DFT results

crystal; case; theory; remark; hole Fermi energy Ev − EF of the undoped host at equal hole density in the rigid-band approximation [eV]; rigid-band density of states at the Fermi level of the undoped host at the same hole concentration [per eV per cm³]
P-4m2 phase of GaAlAs₂ with cadmium substituted for 3.12% of its gallium atoms (3.4×10²⁰ dopants per cm³); neutral dopants arranged periodically in an ordered alloy, fixed undoped r2SCAN cell, without spin-orbit interaction; r2SCAN; not checked against measurements; 0.122; 4.7e+21